| crystal | symmetry | case | method | remark | result |
|---|---|---|---|---|---|
| Mo6IrCu | P4/mmm | - | DFT-LDA | - | density of states within about 0.2 eV of the Fermi energy 0.754 states/eV per atom |
| TiAl3-type Pd3In | I4/mmm | -1% biaxial strain in the (110) plane | r²SCAN | - | volume 15.9 Å^3/atom |
| Na2ZrAs2 | P-3m1 | - | r²SCAN | - | calculated smallest valence-to-conduction band gap at the same k-point 0.643 eV |
| KLiZnTe2 | I-4m2 | - | N12-SX | - | calculated smallest valence-to-conduction band gap at the same k-point 2.509 eV; reciprocal of the direction-averaged inverse hole effective mass 0.661 m₀ |
| Sc6Cr2InS3 | C2/m | - | HSE | not the ground state | calculated energy band gap 0.00 eV |
| MgCdZn2 | I4/mmm | - | BEEF-vdW | doubtful | average electron speed at the Fermi level 11.53 10⁵ m/s |
| Sr2CuAuO4 | P4/mmm | - | MACE-MPA-0 (machine-learned potential) | - | lowest zone-center optical phonon frequency (negative if imaginary) 57.67 cm^-1 |
| Mg5S4Se | I4/mmm | - | r²SCAN | without LO-TO splitting | ω_max(Γ) 358 cm^-1 |